First-principles data

compound; space group; system; functional; result
NaInTe2; I4/mcm; -; r2SCAN+rVV10; "hole effective mass in the heaviest direction 1.69 m₀; energy separation to the next band at the valence band maximum 0.36 eV; smallest splitting between the lowest and next conduction bands near the conduction band minimum 2.21 eV; closest approach in energy of the top valence band to the next lower band around the VBM 0.20 eV; n-type N_v*K* 1.0"
BaIrSi; No. 198; -; r2SCAN; "width of the energy window where the principal components of Re ε differ in sign 0.00 eV; C* (CIE L*C*h) 4; L* value 75; CIE a* -4; CIELAB yellow-blue coordinate b* 1; minimum ħω_p over polarizations 2.91 eV"
GeICl; No. 62; -; r2SCAN+rVV10; "lowest optic-mode frequency ω_opt,min 29 1/cm; highest optical phonon frequency for q → 0 including the nonanalytic term 316 1/cm"
LaFe2P2; No. 139; -; r2SCAN; formation energy from the elements -0.9 eV atom⁻¹
BaPt2Al2; No. 129; wavelength: 633, thickness: 10; PBEsol; "CIELAB yellow-blue coordinate b* 14; C* (CIE L*C*h) 15; solar absorptance α_s (flat surface) 35 %; light transmittance τ_v of a layer of thickness 10 nm under daylight illumination 36 %; width of the energy window where the principal components of Re ε differ in sign 0.00 eV; polarization contrast in reflectance at 633 nm 10 points"
TiO(SeO4); No. 62; -; r2SCAN with independent particles and HSE06's gap, where absorption reaches 1 per μm; photon energy at which the absorption coefficient reaches 1 μm⁻¹ 3.85 eV
NOClF4; I4cm; -; r2SCAN+D4; formation energy from the elements -0.6 eV atom⁻¹
YNi2In3Te2; No. 164; -; the learned potential PET-OMATPES, at its own relaxed structure and not DFT's; "MLIP-relaxed volume 26.42 Å3/atom; E_f (MLIP energies, MLIP-relaxed geometries) -0.526 eV atom⁻¹; formation energy with respect to competing phases, with relaxations and energies from the same ML interatomic potential 187 meV/atom"
Sb2TeSe2; No. 166; -; r2SCAN+D4; net magnetization 0.0 μB per atom
W3P2S2; No. 160; -; r2SCAN; net magnetization 0.0 μB per atom
Li6Co7Al16; Fm-3m; -; r2SCAN; "width of the energy window where the principal components of Re ε differ in sign 0.00 eV; C* (CIE L*C*h) 10; L* value 67; CIE a* 4; CIELAB yellow-blue coordinate b* -10; minimum ħω_p over polarizations 2.92 eV"
LiZn2InS4; No. 121; -; a calculation of effective masses (r2SCAN on HSE06's structure, without spin-orbit coupling); "minimum eigenvalue of the hole effective-mass tensor 0.94 m₀; hole effective mass in the heaviest direction 0.97 m₀; energy separation to the next band at the valence band maximum 0.00 eV; smallest splitting between the lowest and next conduction bands near the conduction band minimum 1.25 eV; closest approach in energy of the top valence band to the next lower band around the VBM 0.00 eV; larger of mean m_e* and mean m_h* at the r²SCAN level 0.95 m₀"
BaMn2Sb2; No. 164; -; r2SCAN; electron band mass 0.68 m₀
Sr2OBr2; No. 72; -; r2SCAN+rVV10; formation energy from the elements -2.7 eV atom⁻¹
Sr2AgReO6; P21/c; temperature: 300; Boltzmann equation in PET-OMAD, on a structure that the potential relaxed and DFT didn't; "mean phonon thermal conductivity κ_ph at room temperature from the Peierls-Boltzmann equation with a learned interatomic potential 1.54 W/m-K; largest principal value of the lattice thermal conductivity tensor at room temperature (machine learning interatomic potential, phonon BTE) 1.80 W/m-K; lowest directional lattice thermal conductivity at room temperature from the Boltzmann transport equation with a machine-learning interatomic potential 1.36 W/m-K; anisotropy factor κ_lat(max)/κ_lat(min) at room temperature from the BTE with MLIP force constants 1.32; mean lattice contribution to the thermal conductivity at room temperature with all elements monoisotopic (Boltzmann equation, machine-learnt potential) 1.54 W/m-K; mean frequency-normalised phonon linewidth at room temperature from MLIP-based Boltzmann transport 4.9 %"
TlGaSn2Te6; No. 1; -; r2SCAN+rVV10; volume 36 Å3/atom